Calculated properties

According to HSE06, rubidium indium selenide (space group #140) has a calculated least direct gap of 2.71 eV.
According to phonons alone in PBEsol, at 300 K, Ni3CdSnS2 (space group R-3m) has a mean free path of electrons at 300 K of 9.9 nm.